Simulation summary

With DD-PBE0 on HSE06 geometries, we obtain for the Si_Zr-v_O associate in baddeleyite (zirconia) (charge +1, spin 1/2, on the O site with 3 Zr at a mean 2.09 Å, about C1 symmetry, nucleus: Zr with 6 O at 2.03 to 2.29 Å, with the most spin) (remark: not checked against measurements; this charge is never the stable one) a ⁹¹Zr quadrupole coupling constant C_Q of -47.1 MHz.